With GGA-PBEsol, we obtain for ReMoPBi3 (Cm) a d_avg (Bi site to first-shell neighbours) of 3.034 Å.
With HSE06+D3, we obtain for bismuth disulfide (C2/m) a d_avg (Bi site to first-shell neighbours) of 2.543 Å.